Computed values

- CsCl-type SrS: DFT-r2SCAN vib. free energy (50 K) 25 meV/atom, vib. free energy (100 K) 20 meV/atom, vib. free energy (200 K) -4 meV/atom, vib. free energy (298 K) -39 meV/atom, vib. free energy (600 K) -189 meV/atom, vib. free energy (1000 K) -449 meV/atom
- FrCmCl4 in P-1: r²SCAN+rVV10 vib. free energy (50 K) 22 meV/atom, vib. free energy (100 K) 14 meV/atom, vib. free energy (200 K) -14 meV/atom, vib. free energy (298 K) -53 meV/atom, vib. free energy (600 K) -218 meV/atom, vib. free energy (1000 K) -496 meV/atom
- cubic SnSr3N in Pm-3m, no. 221: r²SCAN+rVV10 vib. free energy (50 K) 25 meV/atom, vib. free energy (100 K) 19 meV/atom, vib. free energy (200 K) -7 meV/atom, vib. free energy (298 K) -43 meV/atom, vib. free energy (600 K) -198 meV/atom, vib. free energy (1000 K) -463 meV/atom
- rhombohedral CrNiF6 in R-3, no. 148: r²SCAN+U vib. free energy (50 K) 59 meV/atom, vib. free energy (100 K) 57 meV/atom, vib. free energy (200 K) 48 meV/atom, vib. free energy (298 K) 30 meV/atom, vib. free energy (600 K) -62 meV/atom, vib. free energy (1000 K) -241 meV/atom
- tetragonal Bi2LaO4I in P4/mmm, no. 123: DFT-r2SCAN vib. free energy (50 K) 42 meV/atom, vib. free energy (100 K) 38 meV/atom, vib. free energy (200 K) 20 meV/atom, vib. free energy (298 K) -7 meV/atom, vib. free energy (600 K) -130 meV/atom, vib. free energy (1000 K) -352 meV/atom
- monoclinic TiSnP2O8 in P2_1/m, no. 11: DFT-r2SCAN vib. free energy (50 K) 89 meV/atom, vib. free energy (100 K) 87 meV/atom, vib. free energy (200 K) 79 meV/atom, vib. free energy (298 K) 64 meV/atom, vib. free energy (600 K) -12 meV/atom, vib. free energy (1000 K) -164 meV/atom
- orthorhombic FeBiSe in Pbca, no. 61: DFT-r2SCAN vib. free energy (50 K) 22 meV/atom, vib. free energy (100 K) 16 meV/atom, vib. free energy (200 K) -10 meV/atom, vib. free energy (298 K) -48 meV/atom, vib. free energy (600 K) -207 meV/atom, vib. free energy (1000 K) -478 meV/atom
- monoclinic Zr2In2MnS6 in C2/m, no. 12: DFT-r2SCAN vib. free energy (50 K) 29 meV/atom, vib. free energy (100 K) 24 meV/atom, vib. free energy (200 K) 1 meV/atom, vib. free energy (298 K) -32 meV/atom, vib. free energy (600 K) -178 meV/atom, vib. free energy (1000 K) -430 meV/atom
- monoclinic AgLaTe2 in P2_1/c, no. 14: r²SCAN+rVV10 vib. free energy (50 K) 16 meV/atom, vib. free energy (100 K) 8 meV/atom, vib. free energy (200 K) -23 meV/atom, vib. free energy (298 K) -66 meV/atom, vib. free energy (600 K) -243 meV/atom, vib. free energy (1000 K) -537 meV/atom
- orthorhombic SnGeSe2 in Pmn2_1, no. 31: r²SCAN+rVV10 vib. free energy (50 K) 21 meV/atom, vib. free energy (100 K) 14 meV/atom, vib. free energy (200 K) -13 meV/atom, vib. free energy (298 K) -52 meV/atom, vib. free energy (600 K) -215 meV/atom, vib. free energy (1000 K) -492 meV/atom
- tetragonal MnSr2AsO6 in I4/m, no. 87: r²SCAN+U vib. free energy (50 K) 61 meV/atom, vib. free energy (100 K) 60 meV/atom, vib. free energy (200 K) 50 meV/atom, vib. free energy (298 K) 33 meV/atom, vib. free energy (600 K) -57 meV/atom, vib. free energy (1000 K) -233 meV/atom
- CsYbS2 in R-3m: r²SCAN+rVV10 vib. free energy (50 K) 26 meV/atom, vib. free energy (100 K) 21 meV/atom, vib. free energy (200 K) -2 meV/atom, vib. free energy (298 K) -37 meV/atom, vib. free energy (600 K) -185 meV/atom, vib. free energy (1000 K) -442 meV/atom
- L12 Ni3Ge in Pm-3m: DFT-r2SCAN vib. free energy (50 K) 36 meV/atom, vib. free energy (100 K) 34 meV/atom, vib. free energy (200 K) 19 meV/atom, vib. free energy (298 K) -6 meV/atom, vib. free energy (600 K) -126 meV/atom, vib. free energy (1000 K) -343 meV/atom
- CaInF5 in C2/c: DFT-r2SCAN vib. free energy (50 K) 45 meV/atom, vib. free energy (100 K) 42 meV/atom, vib. free energy (200 K) 27 meV/atom, vib. free energy (298 K) 2 meV/atom, vib. free energy (600 K) -113 meV/atom, vib. free energy (1000 K) -324 meV/atom
- monoclinic Sn2Cd2Sb3As in C2, no. 5: r²SCAN+rVV10 vib. free energy (50 K) 21 meV/atom, vib. free energy (100 K) 13 meV/atom, vib. free energy (200 K) -15 meV/atom, vib. free energy (298 K) -55 meV/atom, vib. free energy (600 K) -221 meV/atom, vib. free energy (1000 K) -501 meV/atom
- K3NaW2O8 in C2/c: DFT-r2SCAN vib. free energy (50 K) 57 meV/atom, vib. free energy (100 K) 52 meV/atom, vib. free energy (200 K) 35 meV/atom, vib. free energy (298 K) 9 meV/atom, vib. free energy (600 K) -108 meV/atom, vib. free energy (1000 K) -320 meV/atom
- YAl7N8 in Cm: DFT-r2SCAN vib. free energy (50 K) 91 meV/atom, vib. free energy (100 K) 90 meV/atom, vib. free energy (200 K) 86 meV/atom, vib. free energy (298 K) 77 meV/atom, vib. free energy (600 K) 18 meV/atom, vib. free energy (1000 K) -113 meV/atom
- tetragonal CrGeVO6 in P4_2nm, no. 102: r²SCAN+U vib. free energy (50 K) 78 meV/atom, vib. free energy (100 K) 78 meV/atom, vib. free energy (200 K) 72 meV/atom, vib. free energy (298 K) 61 meV/atom, vib. free energy (600 K) -9 meV/atom, vib. free energy (1000 K) -155 meV/atom
- orthorhombic CaCl2O4 in Ccce, no. 68: r²SCAN+rVV10 vib. free energy (50 K) 63 meV/atom, vib. free energy (100 K) 62 meV/atom, vib. free energy (200 K) 51 meV/atom, vib. free energy (298 K) 31 meV/atom, vib. free energy (600 K) -64 meV/atom, vib. free energy (1000 K) -245 meV/atom
- hexagonal AlCuY in P-62m, no. 189: DFT-r2SCAN vib. free energy (50 K) 31 meV/atom, vib. free energy (100 K) 28 meV/atom, vib. free energy (200 K) 10 meV/atom, vib. free energy (298 K) -19 meV/atom, vib. free energy (600 K) -150 meV/atom, vib. free energy (1000 K) -383 meV/atom
- tetragonal VAlSbO6 in P4_2nm, no. 102: r²SCAN+U vib. free energy (50 K) 82 meV/atom, vib. free energy (100 K) 81 meV/atom, vib. free energy (200 K) 76 meV/atom, vib. free energy (298 K) 65 meV/atom, vib. free energy (600 K) -1 meV/atom, vib. free energy (1000 K) -142 meV/atom
- monoclinic TiAg2SrF8 in P2/m, no. 10: DFT-r2SCAN vib. free energy (50 K) 42 meV/atom, vib. free energy (100 K) 38 meV/atom, vib. free energy (200 K) 20 meV/atom, vib. free energy (298 K) -7 meV/atom, vib. free energy (600 K) -132 meV/atom, vib. free energy (1000 K) -355 meV/atom
- tetragonal KO3 in I4/mcm, no. 140: DFT-r2SCAN vib. free energy (50 K) 57 meV/atom, vib. free energy (100 K) 53 meV/atom, vib. free energy (200 K) 35 meV/atom, vib. free energy (298 K) 8 meV/atom, vib. free energy (600 K) -113 meV/atom, vib. free energy (1000 K) -329 meV/atom
- Mg2SnGeN4 in Pmn21: DFT-r2SCAN vib. free energy (50 K) 78 meV/atom, vib. free energy (100 K) 77 meV/atom, vib. free energy (200 K) 71 meV/atom, vib. free energy (298 K) 58 meV/atom, vib. free energy (600 K) -15 meV/atom, vib. free energy (1000 K) -165 meV/atom
- cubic NiHfGe in F-43m, no. 216: DFT-r2SCAN vib. free energy (50 K) 34 meV/atom, vib. free energy (100 K) 31 meV/atom, vib. free energy (200 K) 15 meV/atom, vib. free energy (298 K) -12 meV/atom, vib. free energy (600 K) -136 meV/atom, vib. free energy (1000 K) -360 meV/atom
- triclinic Ta2CuO6 in P-1, no. 2: DFT-r2SCAN vib. free energy (50 K) 70 meV/atom, vib. free energy (100 K) 68 meV/atom, vib. free energy (200 K) 59 meV/atom, vib. free energy (298 K) 42 meV/atom, vib. free energy (600 K) -45 meV/atom, vib. free energy (1000 K) -215 meV/atom
- orthorhombic CdRbCl3 in Pnma, no. 62: r²SCAN+rVV10 vib. free energy (50 K) 23 meV/atom, vib. free energy (100 K) 17 meV/atom, vib. free energy (200 K) -9 meV/atom, vib. free energy (298 K) -45 meV/atom, vib. free energy (600 K) -202 meV/atom, vib. free energy (1000 K) -470 meV/atom
- monoclinic NpAg2Ba2S5 in C2/m, no. 12: r²SCAN+rVV10 vib. free energy (50 K) 28 meV/atom, vib. free energy (100 K) 22 meV/atom, vib. free energy (200 K) -1 meV/atom, vib. free energy (298 K) -35 meV/atom, vib. free energy (600 K) -181 meV/atom, vib. free energy (1000 K) -436 meV/atom
- zinc-blende CdSe in F-43m: r²SCAN+rVV10 vib. free energy (50 K) 21 meV/atom, vib. free energy (100 K) 14 meV/atom, vib. free energy (200 K) -14 meV/atom, vib. free energy (298 K) -53 meV/atom, vib. free energy (600 K) -218 meV/atom, vib. free energy (1000 K) -496 meV/atom
- trigonal Mo3WTe2Se6 in P3m1, no. 156: r²SCAN+rVV10 vib. free energy (50 K) 35 meV/atom, vib. free energy (100 K) 31 meV/atom, vib. free energy (200 K) 15 meV/atom, vib. free energy (298 K) -12 meV/atom, vib. free energy (600 K) -138 meV/atom, vib. free energy (1000 K) -363 meV/atom
- monoclinic Ga2S3 in Cm, no. 8: r²SCAN+rVV10 vib. free energy (50 K) 42 meV/atom, vib. free energy (100 K) 39 meV/atom, vib. free energy (200 K) 24 meV/atom, vib. free energy (298 K) -1 meV/atom, vib. free energy (600 K) -118 meV/atom, vib. free energy (1000 K) -332 meV/atom
- Ag3GeSe2S2 in C2: DFT-r2SCAN vib. free energy (50 K) 26 meV/atom, vib. free energy (100 K) 19 meV/atom, vib. free energy (200 K) -8 meV/atom, vib. free energy (298 K) -45 meV/atom, vib. free energy (600 K) -203 meV/atom, vib. free energy (1000 K) -472 meV/atom